Relaxed structures from a DFT study of the aqueous equilibrium [Pt(C2O4)(H2O)2] + C2O4²⁻ ⇌ [Pt(C2O4)2]²⁻ + 2 H2O; ligand, in any protonation state: oxalate

They can include metastable forms and fragments. Learned potentials proposed many of the starting structures.

A dissolved species (4 C, 8 O and 1 Pt atoms, charge -2, singlet), relaxed in B3LYP-D4 in a continuum of water:
13
pbc="F F F"
Pt -0.001 0 0.003
O 1.149 -1.66 0.209
C 0.549 -2.771 -0.075
O 1.07 -3.879 -0.009
C -0.935 -2.615 -0.523
O -1.368 -1.395 -0.548
O -1.607 -3.596 -0.82
O 1.367 1.394 0.553
C 0.936 2.615 0.521
O 1.61 3.597 0.811
C -0.549 2.771 0.075
O -1.151 1.659 -0.203
O -1.069 3.879 0.006

A dissolved species with 12 outer waters (4 C, 24 H, 20 O and 1 Pt atoms, charge -2, singlet), relaxed in B3LYP-D4 in a continuum of water:
49
pbc="F F F"
Pt 0.757 0.789 0.93
O 1.99 -0.807 0.711
C 1.394 -1.938 0.574
O 1.968 -3.009 0.373
C -0.153 -1.877 0.686
O -0.629 -0.692 0.864
O -0.848 -2.888 0.602
O 2.151 2.256 1.006
C 1.677 3.445 1.146
O 2.369 4.461 1.229
C 0.128 3.535 1.201
O -0.471 2.389 1.125
O -0.441 4.615 1.304
O 1.111 -4.893 -1.59
H 1.487 -4.235 -0.972
H 0.448 -5.353 -1.03
O 5.161 4.21 1.182
H 5.49 5.117 1.274
H 4.183 4.3 1.195
O -2.695 -2.463 -1.463
H -3.564 -2.887 -1.406
H -2.247 -2.657 -0.613
O -2.207 0.223 -2.188
H -2.463 0.842 -1.469
H -2.486 -0.665 -1.879
O 4.768 -2.964 0.149
H 3.79 -2.982 0.231
H 5.019 -3.891 0.023
O 0.453 -0.623 -2.592
H 0.208 -1.55 -2.808
H -0.415 -0.205 -2.399
O -3.303 4.558 1.048
H -3.404 3.668 0.654
H -2.335 4.629 1.18
O -0.771 -5.677 0.325
H -1.66 -5.901 0.01
H -0.802 -4.712 0.499
O 1.673 7.127 1.791
H 2.552 7.523 1.888
H 1.85 6.184 1.588
O -2.956 1.936 -0.068
H -3.275 1.168 0.46
H -2.073 2.122 0.318
O -3.398 -0.437 1.313
H -2.438 -0.603 1.192
H -3.825 -1.06 0.705
O -0.501 -3.217 -3.12
H -1.316 -3.076 -2.595
H 0.049 -3.838 -2.585

A dissolved species with 12 outer waters (4 C, 24 H, 20 O and 1 Pt atoms, charge -2, singlet), relaxed in B3LYP-D4 in a continuum of water:
49
pbc="F F F"
Pt 0.086 0.247 -0.452
O 1.146 -1.39 -1.009
C 0.444 -2.454 -1.163
O 0.913 -3.566 -1.425
C -1.086 -2.268 -0.991
O -1.441 -1.081 -0.619
O -1.864 -3.193 -1.199
O 1.611 1.57 -0.296
C 1.258 2.759 0.047
O 2.043 3.698 0.187
C -0.266 2.942 0.288
O -0.97 1.879 0.117
O -0.726 4.033 0.626
O -3.695 -3.592 0.876
H -4.356 -4.259 0.637
H -3.213 -3.402 0.043
O -3.5 4.3 0.991
H -2.53 4.195 0.869
H -3.605 5.196 1.341
O 2.343 6.472 0.463
H 2.212 5.501 0.443
H 2.465 6.685 1.401
O -1.35 -4.622 2.063
H -2.21 -4.321 1.694
H -0.902 -5.077 1.313
O -0.008 -5.839 -0.066
H 0.247 -5.074 -0.625
H -0.636 -6.342 -0.607
O 2.695 -2.261 1.876
H 2.987 -2.853 1.141
H 3.191 -2.564 2.651
O -0.36 6.724 -0.307
H 0.588 6.808 -0.064
H -0.561 5.806 -0.044
O -1.505 1.406 -3.363
H -0.768 1.191 -2.766
H -2.284 1.017 -2.905
O 4.781 3.322 -0.318
H 5.149 4.216 -0.25
H 3.821 3.439 -0.144
O -0.052 -2.171 2.446
H 0.896 -2.268 2.212
H -0.457 -3.056 2.3
O -3.583 0.208 -1.878
H -2.948 -0.337 -1.366
H -4.103 -0.431 -2.388
O 3.405 -3.901 -0.237
H 2.59 -3.797 -0.778
H 4.109 -3.495 -0.765
